Simulation summary

- one Ar atom on free-standing monolayer 1H-WSe2 with two Se vacancies, one in each face and as close as they can be: r2SCAN+rVV10 (remark: r2SCAN+rVV10 missed its lab check on the few such cases measured; bonds of the sheet break open; new bonds form within the sheet) relative energy of the membrane-crossing TS (free gas + sheet = 0) 5.52 eV, translocation barrier measured from the physisorption minimum 5.67 eV
- one NO molecule on a freestanding single h-BN layer with a 10-atom fused double-ring pore whose 8 rim atoms are each mono-H-terminated, the relaxed defect's two sides differ, and one is called the upper: rev-vdW-DF2 on r2SCAN+rVV10 geometries (remark: r2SCAN+rVV10 missed its lab check on the few such cases measured; partly strain, at r2SCAN+rVV10's lattice constant) relative energy of the membrane-crossing TS (free gas + sheet = 0) 0.034 eV, barrier to pass through the sheet from its deepest physisorption well 0.181 eV